RPBE//r²SCAN+rVV10 gives GeO2(110) (rutile, initially clean) + 1.9 HBr(ads) per nm² (1.07 nm² slab cell) (remark: sensitive to the slab's thickness) a shift of the vacuum level from the unmodified surface (against the potential deep in the slab) of -0.19 eV.